Simulation summary

Within r2SCAN+rVV10, Ta3H2 (tantalum hydride) [Cccm] is found to have a mass density of 15.46 g/cm^3, an energy above the lowest-energy combination of other phases of -2 meV per atom, an energy of cohesion of 6.16 eV per atom and a total density of states (TDOS) at E_F of 0.33 per eV per atom.